Compound & Space group & Method & Density of states within about 0.4 eV of the Fermi level [states/eV per atom] \\
\hline
MnP-type nickel monosilicide & Pnma & PBEsol & 0.286 \\